The (001) surface of LaGaSe2 (lanthanum gallium selenide) in Cmcm, No. 63 (slab thickness = 8.4 Å) was studied in DFT-PBEsol, where its surface energy equals 0.97 J/m2. The (100) surface of MgTl2SiSe4 in I-42m, No. 121 (slab thickness = 4.0 Å) was studied in DFT-r2SCAN, where its surface energy equals 0.25 J/m2. The (010) surface of HfPtSi (hafnium platinum silicide) in P21/m, No. 11 (slab thickness = 5.8 Å) was studied in rev-vdW-DF2 (remark: doubtful: it includes the strain energy of another functional's geometry), where its surface energy equals 2.55 J/m2. The (100) surface of RhNi intermetallic in I41/amd, No. 141 (slab thickness = 3.6 Å) was studied in HSEsol (remark: doubtful: it includes the strain energy of another functional's geometry), where its surface energy equals 1.72 J/m2.